cubic Hf<sub>4</sub>IrRh<sub>3</sub>As<sub>4</sub> (P-43m); LAK; volume 19.0 Å3/atom
IrNi6Ag (P4/mmm); hybrid DFT (HSE06) (remark: doubtful); volume 12.3 Å3/atom
monoclinic Ni<sub>3</sub>AgCu<sub>2</sub>Al<sub>8</sub> (Pm); DFT-PBEsol; volume 13.6 Å3/atom
MgTaNi2 (P4/mmm); DFT (r2SCAN); volume 14.8 Å3/atom